{"compound": "Si", "system": "interstitial B atom, charge -1, C1 but nearly Cs symmetry, local vibrational mode: the 2nd highest of 3, mainly a stretch of Si-B", "method": "r2SCAN", "share of the mode's kinetic energy (on the defect's B)": 0.66, "share of the mode's kinetic energy (on a Si 2.06 Å from the defect's B)": 0.14, "share of the mode's kinetic energy (on a Si 2.11 Å from the defect's B)": 0.07, "share of the mode's kinetic energy (on a Si 1.94 Å from the defect's B)": 0.06, "angle of the motion from a ⟨111⟩ direction (for the defect's B) [degrees]": 19}
{"compound": "4H-SiC", "system": "complex of an interstitial H atom and a Cl substitutional on C, 4H polytype, charge +2, Cs symmetry, local vibrational mode: the 3rd highest of 3, a bend or wag of H across its bond to Si", "method": "r2SCAN", "remark": "the structure may be metastable in r2SCAN", "share of the mode's kinetic energy (on the defect's H)": 0.93, "angle of the motion from the c axis (for the defect's H) [degrees]": 21}
{"compound": "m-HfO2", "system": "complex of an interstitial N atom and an interstitial N atom, charge +4, Ci symmetry, local vibrational mode: the 2nd highest of 5, shared by the defect's N and N", "method": "r2SCAN", "share of the mode's kinetic energy (on the other of the defect's two N)": 0.32, "share of the mode's kinetic energy (on one of the defect's two N)": 0.31, "share of the mode's kinetic energy (on an O 1.41 Å from the defect's N, the higher in share of 2 such)": 0.10, "share of the mode's kinetic energy (on an O 1.41 Å from the defect's N, the lower in share of 2 such)": 0.10, "share of the mode's kinetic energy (on an O 1.42 Å from the defect's N, the higher in share of 2 such)": 0.08, "share of the mode's kinetic energy (on an O 1.42 Å from the defect's N, the lower in share of 2 such)": 0.08}